Calculated properties

We ran rev-vdW-DF2 on an ordered monolayer of the carboxylic acid C12H24O3 (R-COOH → RCOO* + H*, R = 11-hydroxyundecyl, H* on a surface anion) on pristine (101) face of TiO2 in the anatase structure (2.58 molecules per nm², 1 per cell) (remark: this kind of calculation missed its lab check) and found that its monolayer thickness (from the uncoated surface's top atom to the molecules', not counting H) is 8.4 Å.